First-principles data

MgY2Al [P4/mmm] by TASK -> N(E) within ~0.4 eV of E_F 0.567 states/eV per atom
CoPt2Ni [R-3m], (11-20) slab, t_film = 8.0 Å by PBEsol -> magnetization M 0.86 μB/atom
MgY2Au [P4/mmm], (110) surface, 12.9 Å film by MACE-MPA-0 (machine-learned potential) -> surface energy σ 0.86 J m-2
Sn4CdHgSe2Te4 [C2] by PBEsol -> cell volume per atom 28.1 Å³/atom